Within r2SCAN+rVV10, In$_{3}$PTe$_{3}$ (Pmn2$_{1}$) is found to have a calculated density of 5.51 g/cm³, a formation energy ΔE$_{cp}$ relative to the most competing phases of 16 meV atom⁻¹ and a cohesive energy E$_{c}$ of 3.10 eV atom⁻¹.
PrFeSi (P4/nmm) was studied in DFT (r2SCAN), where its calculated density equals 6.20 g/cm³, its formation energy ΔE$_{cp}$ relative to the most competing phases equals 70 meV atom⁻¹ and its N(E$_{F}$) equals 0.68 per eV per atom.
Co21In2B6 (Fm-3m) was studied in DFT (r2SCAN), where its calculated density equals 8.70 g/cm³, its formation energy ΔE$_{cp}$ relative to the most competing phases equals 60 meV atom⁻¹, its cohesive energy E$_{c}$ equals 4.93 eV atom⁻¹ and its N(E$_{F}$) equals 0.85 per eV per atom.
Within DFT (r2SCAN), Rh$_{31}$Zn (Pm$\bar{3}$m) is found to have a calculated density of 12.32 g/cm³, a formation energy ΔE$_{cp}$ relative to the most competing phases of 8 meV atom⁻¹, a cohesive energy E$_{c}$ of 5.31 eV atom⁻¹ and a N(E$_{F}$) of 1.18 per eV per atom.